{"compound": "Co grown on Co(0001) by thermal ALD from cobaltocene and H2O", "system": "doses: 10 Pa for 2 s then 100 Pa for 10 s, with 5 s purges", "method": "a mean-field microkinetic model on RPBE//rev-vdW-DF2 (worse than guessing on published processes)", "remark": "this model missed its lab check; the model has no sink for the precursor's carbon, so any that stays limits growth; no growth of Co; that may be false, as this functional puts deposition too far uphill", "net Co growth per cycle (100 °C) [atoms/nm²]": 0.00, "net Co growth per cycle (200 °C) [atoms/nm²]": 0.00, "net Co growth per cycle (300 °C) [atoms/nm²]": 0.00}